Computed values

At the a collision-limit estimate on r2SCAN-D4//PBE0-D3(BJ) level, the gas-phase reaction Mn(iPrCp)2 → Mn(iPrCp) + iPrCp (remark: not checked against measurements; the functionals disagree widely; a ground state's spin is unsure) shows a log10 of an upper bound on the high-pressure rate constant in s⁻¹ (200 °C) of -9.5, a log10 of an upper bound on the high-pressure rate constant in s⁻¹ (300 °C) of -3.8 and a log10 of an upper bound on the high-pressure rate constant in s⁻¹ (400 °C) of 0.2. At the r2SCAN+rVV10 level, the reaction Ru(dmbd)(CO)3 → C9H9O3Ru* + H* (by C-H scission; Ru(dmbd)(CO)3 = tricarbonyl(2,3-dimethylbutadiene)ruthenium) at a full inhibitor layer of butanal (bound by butanal → C4H7O* + ½ H2; 3.8 per nm²) on bare Ru(0001) (1.57 nm² cell) (remark: not checked against measurements; an unconfirmed saddle; the inhibitors move aside, over an unknown barrier) shows a transition-state energy (relative to the separated reactants) of 0.99 eV, an activation barrier (from the adsorbed state) of 1.60 eV and a shift of the transition-state energy by the inhibitor (inhibited less uninhibited surface, each at its best site) of 4.84 eV. According to RPBE//rev-vdW-DF2, star-C4 adsorbed on Al/Rh-terminated RhAl(110) (star-C4: three bare carbon atoms around a fourth) (remark: the same calculation in rev-vdW-DF2 missed its lab check) has a formation energy (against CH4(g) and H2(g)) of 11.13 eV. At the ωB97M-V/SMD//B3LYP-D4 level, the intermediate in the aqueous cleavage of the Si-Si bond of SiH2(OH)-SiH(SiH3)2 (a cluster model of silicon) by water (3 further explicit waters, in pure water, direct path with no adduct; at this point: with the bond broken and a new group on the center) shows an intrinsic atomic orbital charge on the central Si of 1.39 e and an intrinsic atomic orbital charge on the leaving Si of -0.38 e.